DFT results

According to r2SCAN+rVV10, tetragonal KPt2Al2 (I4/mmm) has a bandwidth of hyperbolic dispersion of 0.00 eV, a chroma of 13, a color coordinate L* of 83, a redness (a*) of 1, a CIE 1976 colour parameter b* of 13 and a minimum plasma energy over polarizations of 5.44 eV.
At the r2SCAN+rVV10 level, ZrSn6F16 (C2/c) (remark: without LO-TO splitting) shows a highest optical phonon frequency at Γ of 585 cm^-1.
At the HSE06 hybrid DFT level, rhombohedral LuMg2SbO6 (R3) shows a magnetization M of 0.00 μ_B/atom.
At the optB86b-vdW level, tetragonal SrHF (P4_2/mmc) shows a density of 3.65 g/cm³ and a ΔE vs. competing phases of 19 meV per atom.